Calculated properties

Q: What does r²SCAN+rVV10 give for the etch step (*Ge)2GeF2 + H2O(g) → (*Ge)GeF2(OH) + *GeH (H2O breaking the Ge-Ge back bond; once the site has reacted with 1 F2) on (2×1) Ge(100) with one fluorine atom chemisorbed on each atom of the surface dimers (in-plane cell area of 1.28 nm²) (remark: not checked against measurements)?
A: The adsorption energy before reaction (negative if bound) is -0.79 eV, the reaction energy (from the separated reactants to the product) is 0.07 eV and the reaction energy (from the separated reactants to the product, at the best site found) is -0.02 eV.

Q: What does rev-vdW-DF2//r²SCAN+rVV10 give for the etch step Br2(g) → Br (on a further Si) + Br (on a further Si), with the surface's Si-Si parted (the first reaction of Br2 near the Si-Si back bond of (*Si)SiF3; once the site has reacted with 2 F2) on (2×1) Si(100) with one fluorine atom chemisorbed on each atom of the surface dimers (in-plane cell area of 1.18 nm²) (remark: not checked against measurements)?
A: The adsorption energy before reaction (negative if bound) is -0.24 eV and the reaction energy (from the separated reactants to the product) is -2.52 eV.

Q: What does rev-vdW-DF2//r²SCAN+rVV10 give for the reaction O-Ga(NMe2)2* + H2O → O-Ga(NMe2)(OH)* + HNMe2 (co-reactant's ligand exchange; following O-H* + Ga(NMe2)3 → O-Ga(NMe2)2* + HNMe2; the grafted Ga is bonded to one O and one OH of the surface) on hydroxylated rutile SnO2(110), with 4.7 terminal OH and 4.7 bridging OH per nm² (1.29 nm² cell) (remark: not checked against measurements; a structure isn't fully relaxed; charge probably enters the slab's conduction band, so it's sensitive to the k-mesh and method; other bonds change too; sensitive to the slab's thickness; the reference surface relaxed to a lower form; the starting surface has a lower form; the surface rearranged as it relaxed)?
A: The adsorption energy before reaction (negative if bound) is -0.21 eV.

Task: estimate the ωB97M-V//r²SCAN+rVV10 with a CCSD(T) cluster correction result for the etch step (*NH)(*O)2SiF + H2O(g) → (*O)2SiF(OH)···*NH2 (H2O adding across the Si-N back bond; NH in place of one of the site's O neighbours) on α-cristobalite SiO2(101) with 4.9 single silanols per nm² (1.63 nm² cell) (remark: not checked against measurements).
Answer: adsorption energy before reaction (negative if bound) -0.62 eV and reaction energy (from the separated reactants to the product) -0.09 eV

Task: estimate the HSE06-D3(BJ)//r²SCAN+rVV10 result for the etch step *GaBr + HBr(g) → *GaBr-Br + H (on 1 P), where Br is shared with Ga (HBr splitting its H-Br bond; once the site has reacted with 1 HBr) on (110)-oriented GaP with a clean surface (cell area 1.25 nm²) (remark: not checked against measurements).
Answer: adsorption energy before reaction (negative if bound) -0.85 eV

Q: What does r²SCAN+rVV10 give for the ligand transfer F* + Sn(CH3)4 → CH3* + SnF(CH3)3, which hands CH3 to a top Li atom (originally bonded to 5 F) on LiF(100) slab (cell area 1.18 nm²) (remark: not checked against measurements)?
A: The adsorption energy before reaction (negative if bound) is -0.38 eV, the reaction energy (from the separated reactants to the separated products) is 2.46 eV, the reaction energy (from the separated reactants to the adsorbed products, before desorption) is 1.96 eV and the desorption energy of the gaseous product is 0.50 eV.

Task: estimate the rev-vdW-DF2//r²SCAN+rVV10 result for the reaction AlMe2(OiPr) → AlMe(OiPr)* + Me* (dissociative adsorption) on bare Ta(110) facet (surface supercell of 1.23 nm²) (remark: not checked against measurements).
Answer: adsorption energy before reaction (negative if bound) -2.52 eV, reaction energy (from the separated reactants to the product) -3.11 eV and reaction energy (from the separated reactants to the product, at the best site found) -3.18 eV

Q: What does r²SCAN+rVV10 give for the reaction AsH3(g) → AsH2* + H* (dissociative adsorption; AsH2 goes to the In atom and H to the P atom) at two top atoms that face each other across a trough (bare In and bare P) on bare InP (110) surface (simulation cell of area 1.47 nm²) (remark: not checked against measurements)?
A: The adsorption energy before reaction (negative if bound) is -0.64 eV and the reaction energy (from the separated reactants to the product) is -0.75 eV.